Calculated properties

* amorphous HfO2 with 6.7 OH per nm², band of the O-H stretch of OH bonded to two Hf (the 3rd highest in wavenumber of 3 such; one mode per cell), 1.2 nm² cell: rev-vdW-DF2 (remark: one small patch, and a learned potential made the glass) average length of the stretching bonds 0.976 Å
* SiOCH model surface of methylated a-SiO₂ (2.8 Si-CH₃/nm², 1.4 OH/nm²), (tert-butylimido)tris(dimethylamido)tantalum adsorbed, 1.45 nm² periodic slab model: r2SCAN+rVV10 (remark: one patch of a glass that a learned potential made; the slab may have a lower form) adsorption-induced change in cell dipole moment, positive with the positive end outward 0.35 e Å, vibrational zero-point term in the adsorption energy 0.14 eV, harmonic ΔS of adsorption at 250 °C and 1 bar -271 J/(mol K)
* β-Si3N4(0001) with 6.0 NH2 and 6.0 NH per nm², etch step (*N)2(*NH)SiF + H2O(g) → (*N)2SiF(OH)···*NH2 (H2O adding across the Si-N back bond (to *NH)), 1.50 nm² cell: transition-state theory on HSE06-D3(BJ)//r2SCAN+rVV10 (remark: r2SCAN+rVV10 missed its lab check on barriers) log10 of the rate in s⁻¹ at which a free site reacts over the barrier with the gas at 1 Torr, 25 °C -20.3, log10 of the rate in s⁻¹ at which a free site reacts over the barrier with the gas at 1 Torr, 250 °C -11.0, log10 of the rate in s⁻¹ at which a free site reacts over the barrier with the gas at 1 Torr, 600 °C -5.9, log10 of the rate constant (s⁻¹) from the adsorbed state at 25 °C -16.7, log10 of the rate constant (s⁻¹) from the adsorbed state at 250 °C -4.8, log10 of the rate constant (s⁻¹) from the adsorbed state at 600 °C 1.4
* amorphous TiO₂ with 4.1 OH/nm², reaction O-H* + MoCl5 → O-MoCl4* + HCl at a full inhibitor layer of ethanol (bound by EtOH + OH* → C2H5O* + H2O; 4.1 per nm²), less one molecule per cell,, 1.46 nm² periodic slab model: r2SCAN+rVV10 (remark: not checked against measurements; one patch of a glass that a learned potential made; other bonds change too) ΔEr for non-interacting reactants going to non-interacting products -0.08 eV
* Cl_S defect in a free-standing 2H-WS₂ monolayer: DFT-HSE06 (remark: such sites, shapes and spins missed their lab check) N_↑ − N_↓ (q = +1) 0.0 μB, nearest-neighbour Cl–W distance in charge state +1 2.46 Å, Bader partial charge on the Cl atom, cell charge +1 -0.53 e, N_↑ − N_↓ (q = 0) 1 μB, nearest-neighbour Cl–W distance in charge state 0 2.48 Å, Bader partial charge on the Cl atom, cell charge 0 -0.56 e
* a-In–Ga–Zn–O with cation ratio In:Ga:Zn = 2:3:1, In atom (neighbours O at 2.09, 2.10, 2.12, 2.21 and 2.31 Å; nearest metal Ga at 3.13 Å; 2.37 Å from the defect) at an O vacancy (charge +1; the missing O was bonded to 2 In and 2 Ga; nearest metals In at 2.0 Å, In at 2.4 Å, Ga at 2.4 Å, Ga at 2.7 Å and Zn at 3.1 Å): HSE06 on r2SCAN geometries (remark: a learned potential made the glass; it may ionize in a larger cell; this form is never the stable one in HSE06) s-orbital spin population in the atom's PAW sphere 0.015 electrons, p-orbital spin population in the atom's PAW sphere 0.010 electrons, spin-up minus spin-down d occupation in the atom's PAW sphere 0.005 electrons
* atomic H adsorbed on Ru(0001) precovered with 1.3 PhEt per nm², 1.59 nm² cell, PhEt: ethylbenzene: rev-vdW-DF2 (remark: this method missed its lab check on clean surfaces) formation energy relative to H₂(g) -0.59 eV
* CH₃CH(O)CH₂N(CH₂)CH₂ adsorbed at the Ni-terminated (100) face of δ-Ni₂Si, with axes b < a < c: rev-vdW-DF2 (remark: this method missed its lab check) energy of formation from CH₄(g), NH₃(g), H₂O(g) and H₂(g) 3.72 eV
* gas-phase reaction TeH(OSiMe3) → Te + SiMe3(OH): transition-state theory on ωB97M(2)//PBE0-D3(BJ) (remark: not checked against measurements; the products need a change of spin) log10 of the high-pressure-limit rate constant in s⁻¹ at 200 °C -5.7, log10 of the high-pressure-limit rate constant in s⁻¹ at 300 °C -2.4, log10 of the high-pressure-limit rate constant in s⁻¹ at 400 °C -0.1
* O(ads) on Rh(211) predosed with O to 7.5 atoms per nm², periodic surface cell of 1.07 square nanometres: rev-vdW-DF2 (remark: this method missed its lab check on clean surfaces) energy of formation from H₂O(g) and H₂(g) 1.12 eV, ΔE_ads relative to the clean surface (positive = weaker adsorption) 1.02 eV
* B4 zinc oxide, defect pair of a nitrogen atom occupying an oxygen lattice site and a nitrogen atom occupying an oxygen lattice site, charge +1, spin 1/2, about C1 symmetry, nucleus: N with 1 N at 1.18 Å and 2 Zn at 2.10 to 2.11 Å, part of the defect, 1.18 Å from the atom with the most spin: r2SCAN on HSE06 geometries (remark: this charge is never the stable one) ¹⁴N quadrupole coupling constant e²qQ/h 4.59 MHz, spin density integrated over the atom's Voronoi cell 0.330 electrons
* gas-phase ligand exchange Ru(EtCp)2 + AlCl3 → Ru(EtCp)Cl + Al(EtCp)Cl2: PW6B95-D3(BJ)//ωB97X-D3(BJ) (remark: not checked against measurements) H(TS) − ΣH(isolated starting reactants) at 298 K for step 1 of 2 on the singlet path 39.3 kJ/mol